| compound | symmetry | system | observed | method | result |
|---|---|---|---|---|---|
| Mg4CdZnN4 | P4/mmm | - | - | r2SCAN meta-GGA | density 3.31 g/cm³; energy above competing phases 55 meV/atom; cohesive energy 3.44 eV/atom |
| η-AuSn4 | Ccce | - | AuSn4 (η, PtSn4 type, Aea2): density 9.2 g/cm³ | DFT (PBE) | density 8.47 g/cm³; energy above competing phases 1 meV/atom; cohesive energy 3.22 eV/atom; states at Fermi level 0.49 per eV per atom |
| SbAs | P2_13 | - | SbAs (allemontite, R-3m): density 6.277 g/cm³ (calculated from lattice constants, X-ray density) | r2SCAN+rVV10 | density 5.80 g/cm³; cohesive energy 2.89 eV/atom |
| Cs2P3 | Fmmm | - | - | LAK | density 3.25 g/cm³ |
| V3Fe2B14 | R-3m | - | - | r2SCAN meta-GGA | density 4.88 g/cm³; energy above competing phases 69 meV/atom; cohesive energy 6.15 eV/atom; states at Fermi level 0.25 per eV per atom |
| Rb4Mg2FeCl11 | Amm2 | - | - | r2SCAN+U+rVV10 | density 2.81 g/cm³; energy above competing phases 43 meV/atom |
| (H3O)UO2(PO4) | P2_1 | - | - | r2SCAN+rVV10 | density 4.26 g/cm³; energy above competing phases -19 meV/atom; cohesive energy 5.24 eV/atom |
| full-Heusler Ru2TaGa | - | - | - | DFT (PBE) | density 12.66 g/cm³; energy above competing phases -250 meV/atom; cohesive energy 6.62 eV/atom; states at Fermi level 0.04 per eV per atom |
| Li6Mg2Mn3O8 | C2 | - | - | r2SCAN meta-GGA | density 3.21 g/cm³; energy above competing phases 79 meV/atom; cohesive energy 4.48 eV/atom |
| YB9 | P-3m1 | no spin | - | r2SCAN meta-GGA | density 3.55 g/cm³; cohesive energy 6.21 eV/atom; states at Fermi level 0.141 per eV per atom |
| CsLi2Ba2MgF9 | P6_3/mmc | - | - | r2SCAN meta-GGA | density 5.02 g/cm³; cohesive energy 4.84 eV/atom |
| MnO(SO4) | C2/c | - | - | r2SCAN+rVV10 | density 3.65 g/cm³; cohesive energy 4.55 eV/atom |